Simulation summary

[r²SCAN] Sc2MnAuC in P4/mmm (remark: not the ground state; doubtful): frequency of the lowest Γ-point optical mode (negative values denote imaginary frequencies) = 74.36 cm-1
[r²SCAN] ZrInAl2 in P4/mmm: cell volume per atom = 18.7 Å³/atom